Within r2SCAN+rVV10, the band of the symmetric N-C stretch of CH3 bonded to N (2 modes per cell) at the reacting site after the step O-H* + HfCp(NMe2)3 → O-Hf(C5H5)(NMe2)2* + HNMe2 on α-cristobalite SiO2(101) with 4.9 single silanols per nm² (1.6 nm² cell) (remark: such values missed their lab check in r2SCAN+rVV10; the product may have lower forms) is found to have a harmonic frequency ω of the band's lowest-frequency mode of 938 cm^-1, a harmonic wavenumber of the highest mode in the band of 963 cm^-1, a harmonic IR band position for out-of-plane polarization of 938 cm^-1 and a harmonic frequency ω as probed by a surface-parallel IR field of 948 cm^-1.